First-principles data

WSSe bilayer at 50% of the way from AbA BcB to AbA CaC stacking, upper layer S-W-Se and lower layer Se-W-S (bottom to top), out-of-plane pressure of 1 GPa, stacking labeled bottom to top, anions in uppercase by HSE06-D3(BJ) on r2SCAN+rVV10 geometries (remark: not checked against measurements; sensitive to the layer spacing, which this method didn't relax) -> ΔH relative to AbA BcB 33.81 meV per unit cell
MoSSe bilayer at 50% of the way from AbA BcB to AbA CaC stacking, upper layer Se-Mo-S and lower layer S-Mo-Se (bottom to top), out-of-plane pressure of 4 GPa, stacking labeled bottom to top, anions in uppercase by optB86b-vdW (remark: not checked against measurements; sensitive to the choice of valence shells) -> ΔH relative to AbA BcB 38.78 meV per unit cell, vertical separation between the closest atomic planes of neighboring layers 2.979 Å